First-principles data

α-Al2O3 (R-3c, #167), hydrogen at an interstitial site paired with interstitial oxygen, ground-state structure at each charge state q | r2SCAN (remark: not checked against measurements) | minimum eigenvalue of the elastic dipole tensor P(q = -1), electron chemical potential at the VBM (positive for a defect that expands the host): 10.7 eV | median eigenvalue of Pij for q = -1 and EF = Ev (positive = lattice expansion): 17.7 eV | most positive principal value of the elastic dipole tensor for charge state -1, Fermi level pinned at the VBM (positive for an expansive defect): 33.4 eV
4H-SiC, oxygen substituting for carbon paired with phosphorus substituting for silicon, ground-state structure at each charge state q | DD-r2SCAN (remark: not checked against measurements) | minimum eigenvalue of the elastic dipole tensor P(q = +1), electron chemical potential at the VBM (positive for a defect that expands the host): -10.0 eV | median eigenvalue of Pij for q = +1 and EF = Ev (positive = lattice expansion): -4.5 eV | most positive principal value of the elastic dipole tensor for charge state +1, Fermi level pinned at the VBM (positive for an expansive defect): 17.3 eV
Mo, substitutional germanium atom paired with a molybdenum vacancy, at the energy minimum of the migration path | r2SCAN (remark: the same calculation in PBEsol missed its lab check) | lowest eigenvalue of the elastic dipole tensor (positive for lattice expansion): -13.0 eV | intermediate principal elastic dipole component (sign convention: positive = expansive): -11.8 eV | highest principal component of the elastic dipole tensor, P_max (positive for expansion of the host): -11.8 eV
HfO2 (Pca21, #29), carbon at an interstitial site, at the energy minimum of the migration path | HSE06 (remark: a rival form or path lies close; not checked against measurements) | minimum eigenvalue of the elastic dipole tensor P(q = +4), electron chemical potential at the VBM (positive for a defect that expands the host): 9.2 eV | median eigenvalue of Pij for q = +4 and EF = Ev (positive = lattice expansion): 22.1 eV | most positive principal value of the elastic dipole tensor for charge state +4, Fermi level pinned at the VBM (positive for an expansive defect): 27.3 eV